First-principles data

trigonal Cu6 Se1 Te5 [P3m1], at 1.5 GPa by optB88-vdW → volume 24.0 A^3/atom